Q: What does r2SCAN+rVV10 give for an unsupported ultrathin film of rutile-phase GeO₂ (P42/mnm) consisting of 10 cation planes parallel to (001) (2×2 surface unit cell, area 78 Å², HF adsorbed on both sides, 4 on each) (remark: not checked against measurements; sensitive to the arrangement of H)?
A: The absolute vacuum-level difference between the two surfaces is 0.00 eV and the ionization energy shift with respect to the bare film (referenced to the bulk band edge, average of both faces) is 0.57 eV.

Task: estimate the r2SCAN+rVV10 result for a free-standing (110) film of 4 cation layers cut from rutile (P42/mnm) SnO2 (2×1 cell, with 2 NH3 taken up on each face per 43 Å² cell) (remark: not checked against measurements; sensitive to the arrangement of H).
Answer: absolute vacuum-level difference between the two surfaces 0.00 eV and ionization energy shift with respect to the bare film (referenced to the bulk band edge, average of both faces) -2.73 eV

Task: estimate the PBEsol on r2SCAN+rVV10 geometries result for a t-HfO₂ (110) slab in vacuum (P42/nmc, 6 cation layers) (indexing cell 3.6 Å × 3.6 Å × 5.2 Å, NH₃ uptake of 1 per 26 Å² per side) (remark: not checked against measurements; it may have no barrier to the lower form; sensitive to the arrangement of H; only metastable).
Answer: absolute vacuum-level difference between the two surfaces 0.02 eV